Formula, Symmetry, Case, Functional, Remark, Total energy minus that of the run with ferromagnetic starting moments [meV per Ni atom]
Ni3Pt4, R3, without spin polarization, TM, doubtful: it includes the strain energy of another functional's geometry, 64.39
GaNi2Pd8, C2/m, antiferromagnetic order between adjacent (110) planes, OFR2, doubtful: it includes the strain energy of another functional's geometry, 49.95
NiPd2Sc, P4/mmm, antiferromagnetic order between adjacent (001) planes, r2SCAN, doubtful: it includes the strain energy of another functional's geometry, 17.24
Cl2NiO2Sr2, I4/mmm, antiferromagnetic order between adjacent (101) planes, r2SCAN, doubtful: it includes the strain energy of another functional's geometry, -22.33
Au3Ni5, I-4m2, without spin polarization, BLYP, doubtful: it includes the strain energy of another functional's geometry, 37.77
Ni3Pt, I4/mmm, without spin polarization, PBEsol+SOC, doubtful: it includes the strain energy of another functional's geometry, 24.58
Ni3Pt5, Cmmm, antiferromagnetic order between adjacent (100) planes, MS-B86bl, doubtful: it includes the strain energy of another functional's geometry, 25.27
Ni4O4STe3, I4mm, antiferromagnetic order between adjacent (110) planes, r2SCAN, doubtful: it includes the strain energy of another functional's geometry, -25.58
Ni3PtAg5, Imm2, no spin, BEEF-vdW, doubtful: it includes the strain energy of another functional's geometry, 11.54
Ni6PdPt, P-6m2, antiferromagnetic order between adjacent (0001) planes, WC, doubtful: it includes the strain energy of another functional's geometry, 53.65
AuNi5Pt4, P4/mmm, without spin polarization, HSE06, doubtful: it includes the strain energy of another functional's geometry, 647.3
NiPd2, I4/mmm, antiferromagnetic order between adjacent (110) planes, HSE06, doubtful: it includes the strain energy of another functional's geometry, 122.6
Ni7Ta, C2/m, without spin polarization, vdW-DF2, doubtful: it includes the strain energy of another functional's geometry, 6.97
K2NiO4Pb, P2/m, without spin polarization, PBEsol, -, 602.1
Ni8N, Fm-3m, no spin, RPA@PBEsol, doubtful: it includes the strain energy of another functional's geometry, 2.74
AsNiO2, P1, without spin polarization, mBEEF, doubtful: it includes the strain energy of another functional's geometry, 395.4
Br2NiO2Sr2, I4/mmm, antiferromagnetic order between adjacent (001) planes, r2SCAN+D3(BJ), doubtful: it includes the strain energy of another functional's geometry, 1.67
MgNi2O4, I4_1/a, antiferromagnetic order between adjacent (001) planes, LDA, doubtful: it includes the strain energy of another functional's geometry, 19.40
Ni7Zn3, C2/m, antiferromagnetic order between adjacent (010) planes, HSE06, doubtful: it includes the strain energy of another functional's geometry, 5.70